Calculated properties

Within DFT (r2SCAN), LiNiSb2 (P-3m1) is found to have a phonon-limited resistivity at 300 K of 14.3 μΩ cm.
Within DFT (r2SCAN), ThAsS (P4/nmm) is found to have a phonon-limited resistivity at 300 K of 35.4 μΩ cm.